Calculated properties

We ran r2SCAN on OsRh₈Ru [P2/m] (under biaxial strain of -3% in the (100) plane) and found that its maximum distance from Os to its first-shell neighbors is 2.703 Å and its strain component in the direction normal to (100) is 1.807 %.
We ran evGW0@r2SCAN on C2F6Se [P21/m] and found that its calculated bandgap is 6.70 eV.